Calculated properties

P at the Σ5 (210)[001] symmetric tilt grain boundary in bcc Mo, most stable interstitial site, one solute atom per 0.89 nm²; r²SCAN (remark: this method missed its lab check); E_seg relative to a substitutional site in bulk Mo (negative if bound) -1.31 eV